First-principles data

Compound	Case	Method	Remark	Result
clean (111) surface of rhodium	reaction MoO2Cl2 → MoOCl2* + O*, 0.99 nm² supercell	optB88-vdW//r2SCAN+rVV10	not checked against measurements; its electronic state is in doubt; r2SCAN+rVV10's magnetism here may be an artefact	reaction energy (from the separated reactants to the adsorbed products) -1.44 eV
bare amorphous Al2O3 surface	bis(ethylcyclopentadienyl)ruthenium adsorbed on a full inhibitor layer of aniline (bound by aniline → C6H6N* + H*; 2.7 per nm²), less one molecule per cell,, 1.11 nm² supercell	transition-state theory on r2SCAN+rVV10	not checked against measurements; crowded by its periodic images; one patch of a glass that a learned potential made; with estimated vibrations	Arrhenius activation energy of molecular desorption (250 °C) 1.18 eV; log10 of the prefactor of molecular desorption in s⁻¹ (250 °C) 18.2; log10 of the rate constant of molecular desorption in s⁻¹ (150 °C) 4.1; log10 of the rate constant of molecular desorption in s⁻¹ (250 °C) 6.9; log10 of the rate constant of molecular desorption in s⁻¹ (350 °C) 8.7
amorphous HfO2 with 6.7×10¹⁴ OH/cm²	(cyclopentadienyl)tris(dimethylamido)zirconium adsorbed on a full inhibitor layer of aniline (bound by aniline + OH* → C6H6N* + H2O; 4.2 per nm²), 10 Pa gas pressure, 1.19 nm² cell	transition-state theory on rev-vdW-DF2//r2SCAN+rVV10	not checked against measurements; one patch of a glass that a learned potential made; with estimated vibrations	log10 of the equilibrium fractional coverage by the intact molecule, ignoring reactions (250 °C) -9.7
clean cobalt (0001) versus OH-terminated amorphous SiO2 (4.1 OH/nm²)	initial uptake of trichloro(cyclopentadienyl)hafnium with no inhibitor, precursor pressure of 10 Pa	transition-state theory on r2SCAN+rVV10 (no better than guessing on published processes)	this method missed its lab check on sticking probabilities; first steps on ideal surfaces, not a film's selectivity; one patch of a glass that a learned potential made; the slab has a lower form; this approach missed its lab check on selectivity; uptake on Co(0001) may be too high; uptake on SiO2 may be too low	log10 of the uptake rate on Co(0001) over that on SiO2 (150 °C) 1.2; log10 of the uptake rate on Co(0001) over that on SiO2 (250 °C) 2.2; log10 of the uptake rate on Co(0001) over that on SiO2 (350 °C) 2.6
clean (110) surface of tungsten	reaction [C4H9S]* + Zr(NMe2)4 → NMe2* + [C4H9S]Zr(NMe2)3 (Zr(NMe2)4 = tetrakis(dimethylamido)zirconium) at a full inhibitor layer of butanethiol (bound by BuSH → C4H9S* + ½ H2; 6.1 per nm²), less one molecule per cell,, 10 Pa gas pressure, 1.48 nm² cell	transition-state theory on optB88-vdW//r2SCAN+rVV10	not checked against measurements; from a constrained structure, not a true saddle; the final products' energy is unknown; the reference layer relaxed to a lower form; with estimated vibrations	log10 of the net rate per site in s⁻¹, ignoring competing reactions (150 °C) -62.1; log10 of the net rate per site in s⁻¹, ignoring competing reactions (250 °C) -51.6; log10 of the net rate per site in s⁻¹, ignoring competing reactions (350 °C) -44.4
amorphous SiO2 with 4.1×10¹⁴ OH/cm²	reaction O-H* + Ru(tmm)(CO)3 → O-Ru(CO)3(tmm·H)* (Ru(tmm)(CO)3 = tricarbonyl(trimethylenemethane)ruthenium) at a full inhibitor layer of phenylphosphonic acid (bound by PhPO3H2 + OH* → PC6H6O3* + H2O; 3.4 per nm²), 10 Pa gas pressure, 1.45 nm² cell	transition-state theory on rev-vdW-DF2//r2SCAN+rVV10	not checked against measurements; a surface atom is drawn up, over an unknown barrier; from a constrained structure, not a true saddle; one patch of a glass that a learned potential made; the final products' energy is unknown; the slab has a lower form; with estimated vibrations	log10 of the net rate per site in s⁻¹, ignoring competing reactions (150 °C) -56.7; log10 of the net rate per site in s⁻¹, ignoring competing reactions (250 °C) -46.2; log10 of the net rate per site in s⁻¹, ignoring competing reactions (350 °C) -39.1
a-WO3 with 4.1 OH/nm² (W native oxide model)	tricarbonyl(trimethylenemethane)ruthenium adsorbed on a full inhibitor layer of 3-hexyne (bound by hexyne + H* → C6H11*; 2.7 per nm²), 10 Pa gas pressure, 1.46 nm² cell	transition-state theory on r2SCAN+rVV10	not checked against measurements; one patch of a glass that a learned potential made; with estimated vibrations	log10 of the equilibrium fractional coverage by the intact molecule, ignoring reactions (250 °C) -7.8
non-crystalline Si3N4 with 4.3 surface NH2 and 4.3 surface NH per square nanometer	tris(methylcyclopentadienyl)yttrium adsorbed, 10 Pa gas pressure, 1.16 nm² cell	transition-state theory on r2SCAN+rVV10	not checked against measurements; one patch of a glass that a learned potential made; the reference surface relaxed to a lower form; the slab has a lower form	log10 of the equilibrium fractional coverage by the intact molecule, ignoring reactions (250 °C) -2.3
amorphous MoO3 with 4.1 OH per nm² (a model of molybdenum's native oxide)	reaction C2H5O* + H2O → EtOH + OH* at a full inhibitor layer of ethanol (bound by EtOH + OH* → C2H5O* + H2O; 3.4 per nm²), 1.46 nm² cell, gas at 10 Pa	transition-state theory on rev-vdW-DF2//r2SCAN+rVV10	r2SCAN+rVV10 missed its lab check on layers' densities and losses; one patch of a glass that a learned potential made	Arrhenius activation energy of the reaction from the adsorbed state (250 °C) 0.58 eV; log10 of the rate constant of the reaction from the adsorbed state in s⁻¹ (250 °C) 6.6; log10 of the reaction probability per collision (250 °C) -7.4
clean (0001) surface of ruthenium	H2 adsorbed on a full inhibitor layer of diethyl sulfide (bound by Et2S → C2H5S* + C2H5*; 2.5 per nm²), 10 Pa gas pressure, 1.57 nm² cell	transition-state theory on r2SCAN+rVV10	this method missed its lab check on layers' densities and losses; a bond of the adsorbed molecule is much longer than in the gas; the reference surface relaxed to a lower form	log10 of the equilibrium fractional coverage by the intact molecule, ignoring reactions (250 °C) -4.3
(110)-oriented Mo with a (2×1) superstructure of O in threefold hollows (one O per two surface Mo atoms)	MoO2Cl2 adsorbed on a full inhibitor layer of aniline (bound by aniline → C6H6N* + ½ H2; 3.9 per nm²), less one molecule per cell,, 1.82 nm² supercell	transition-state theory on rev-vdW-DF2//r2SCAN+rVV10	not checked against measurements; with estimated vibrations	Arrhenius activation energy of molecular desorption (400 °C) 1.54 eV; log10 of the rate constant of molecular desorption in s⁻¹ (250 °C) 3.0; log10 of the rate constant of molecular desorption in s⁻¹ (400 °C) 6.3; log10 of the rate constant of molecular desorption in s⁻¹ (550 °C) 8.4
disordered RuO2/Ru(0001) with 3.8 OH nm⁻², a stand-in for ruthenium's native oxide	MoCl5 adsorbed on a full inhibitor layer of acetylacetone (enol) (bound by Hacac + OH* → C5H7O2* + H2O; 2.5 per nm²), 1.57 nm² supercell	transition-state theory on rev-vdW-DF2//r2SCAN+rVV10	not checked against measurements; its electronic state is in doubt; one patch of a glass that a learned potential made; with estimated vibrations	Arrhenius activation energy of molecular desorption (400 °C) 1.52 eV; log10 of the rate constant of molecular desorption in s⁻¹ (250 °C) 4.4; log10 of the rate constant of molecular desorption in s⁻¹ (400 °C) 7.7; log10 of the rate constant of molecular desorption in s⁻¹ (550 °C) 9.7
TiN (100), bare	MoO2Cl2 adsorbed on a full inhibitor layer of benzaldehyde (bound by benzaldehyde → benzaldehyde*; 2.2 per nm²), 1.78 nm² supercell	r2SCAN+rVV10	its electronic state is in doubt	shortest distance from the molecule's Cl to the surface's Ti 2.62 Å; shortest distance from the molecule's O to the surface's Ti 1.78 Å; height of the precursor's Mo above the undisturbed layer's top heavy atom 0.1 Å; net Bader charge of the adsorbed molecule -1.20 e
unpassivated (111)-oriented CoSi2 with a terminal Si-Co-Si trilayer	reaction [C4H9S]* + Hf(NMe2)4 → NMe2* + [C4H9S]Hf(NMe2)3 (Hf(NMe2)4 = tetrakis(dimethylamido)hafnium) at a full inhibitor layer of butanethiol (bound by BuSH → C4H9S* + H*; 3.6 per nm²), less one molecule per cell,, 10 Pa gas pressure, 1.10 nm² cell	transition-state theory on optB88-vdW//r2SCAN+rVV10	not checked against measurements; with estimated vibrations	log10 of the net rate per site in s⁻¹, ignoring competing reactions (150 °C) -13.8; log10 of the net rate per site in s⁻¹, ignoring competing reactions (250 °C) -12.3; log10 of the net rate per site in s⁻¹, ignoring competing reactions (350 °C) -11.6
bare Pt(111)	reaction C4H7O* → C3H7* + CO* at a full inhibitor layer of butanal (bound by butanal → C4H7O* + ½ H2; 5.4 per nm²), 1.67 nm² cell	optB88-vdW//r2SCAN+rVV10	r2SCAN+rVV10 missed its lab check on layers' densities and losses; other bonds change too; the products may lie far above their lowest places; the reference surface relaxed to a lower form	reaction energy (to the adsorbed products) 0.16 eV
clean (111) surface of copper	reaction [C6H6N]* + Ir(MeCp)(chd) → MeCp* + [C6H6N]Ir(chd) (Ir(MeCp)(chd) = (1,3-cyclohexadiene)(methylcyclopentadienyl)iridium) at a full inhibitor layer of aniline (bound by aniline → C6H6N* + ½ H2; 5.4 per nm²), less one molecule per cell,, 10 Pa gas pressure, 1.48 nm² cell	transition-state theory on r2SCAN+rVV10	not checked against measurements; an inhibitor lifts off the surface, over an unknown barrier; from a constrained structure, not a true saddle; includes a rearrangement of the surface; the products lie above the transition state; the top may be a constrained point on the way into the layer; with estimated vibrations	Arrhenius activation energy of the reaction from the adsorbed state (250 °C) 2.48 eV; log10 of the prefactor of the reaction from the adsorbed state in s⁻¹ (250 °C) 13.8; log10 of the rate constant of the reaction from the adsorbed state in s⁻¹ (250 °C) -10.1; log10 of the reverse rate constant in s⁻¹ (250 °C) 4.6; log10 of the reaction probability per collision (250 °C) -24.0
Si(100)-(2×1), with one OH and one H on each dimer, and every OH on the same side of the row	reaction O-H* + Hf(MeCp)2Me(OMe) → O-Hf(MeCp)2Me* + MeOH (Hf(MeCp)2Me(OMe) = methoxo(methyl)bis(methylcyclopentadienyl)hafnium), 1.18 nm² cell, gas at 10 Pa	transition-state theory on ωB97M-V//r2SCAN+rVV10	r2SCAN+rVV10 missed its lab check on sticking probabilities	log10 of the net rate per site in s⁻¹, ignoring competing reactions (150 °C) 2.6; log10 of the net rate per site in s⁻¹, ignoring competing reactions (250 °C) 1.2; log10 of the net rate per site in s⁻¹, ignoring competing reactions (350 °C) 0.2; log10 of the net rate per site in s⁻¹, ignoring competing reactions (450 °C) -0.4
clean molybdenum (110) versus OH-terminated amorphous HfO2 (6.7 OH/nm²)	initial uptake of tricarbonyl(cycloheptatriene)molybdenum with no inhibitor, precursor pressure of 10 Pa	transition-state theory on optB88-vdW//r2SCAN+rVV10 (no better than guessing on published processes)	r2SCAN+rVV10 missed its lab check on sticking probabilities; first steps on ideal surfaces, not a film's selectivity; one patch of a glass that a learned potential made; this approach missed its lab check on selectivity; uptake on HfO2 may be too low; uptake on Mo(110) may be too high	log10 of the uptake rate on Mo(110) over that on HfO2 (150 °C) 12.1; log10 of the uptake rate on Mo(110) over that on HfO2 (250 °C) 11.6; log10 of the uptake rate on Mo(110) over that on HfO2 (350 °C) 10.7
amorphous Ta2O5 with 4.7×10¹⁴ OH/cm²	reaction O-[C3H9Si]* + MoCl5 → O-MoCl4* + [C3H9Si]Cl at a full inhibitor layer of (dimethylamino)trimethylsilane (bound by SiMe3(NMe2) + H* → SiC3H9* + C2H7N; 3.9 per nm²), 10 Pa gas pressure, 1.27 nm² cell	transition-state theory on r2SCAN+rVV10	not checked against measurements; a higher saddle may lie on the way; an unconfirmed saddle; one patch of a glass that a learned potential made; other bonds change too; the slab has a lower form; with estimated vibrations	log10 of the net rate per site in s⁻¹, ignoring competing reactions (550 °C) -15.2
amorphous InGaZnO4 with 6.9×10¹⁴ OH/cm²	reaction O-H* + Hf(OtBu)4 → O-Hf(OtBu)3* + tBuOH (Hf(OtBu)4 = tetrakis(tert-butoxo)hafnium), 10 Pa gas pressure, 2.33 nm² cell	transition-state theory on r2SCAN+rVV10	this method missed its lab check on sticking probabilities; includes a rearrangement of the surface; one patch of a glass that a learned potential made; the adsorbed molecule has a nearly broken bond; the slab has a lower form	Arrhenius activation energy of the reaction from the adsorbed state (250 °C) 0.22 eV; log10 of the prefactor of the reaction from the adsorbed state in s⁻¹ (250 °C) 11.7; log10 of the rate constant of the reaction from the adsorbed state in s⁻¹ (250 °C) 9.6
bare TaN(100) (cubic, distorted)	reaction Hf(NEtMe)4 → C12H31HfN4* + H* (by C-H scission, with the H going to the surface's N; Hf(NEtMe)4 = tetrakis(ethylmethylamido)hafnium), 10 Pa gas pressure, 1.54 nm² cell	transition-state theory on r2SCAN+rVV10	this method missed its lab check on sticking probabilities; a structure isn't fully relaxed; the ideal slab's distortion is peculiar to this cell; with estimated vibrations	log10 of the prefactor of the reaction from the adsorbed state in s⁻¹ (250 °C) 12.3; log10 of the rate constant of the reaction from the adsorbed state in s⁻¹ (250 °C) 3.9